First-principles data

We ran GW (G0W0 from r²SCAN) on Cu2ZnSiTe4 [I-4] and found that its theoretical band gap is 1.05 eV. Experimentally, Cu2ZnSiTe4 (tetragonal, I-42m) has a band gap of 1.47 eV.